DFT results

DFT (LDA) run on monoclinic TaVCdBr6 (space group Cm, no. 8) (remark: doubtful: it includes the strain energy of another functional's geometry) finished: E_mix (ref. V2CdBr6 and Ta2CdBr6, both C2/m) = 32.59 meV per atom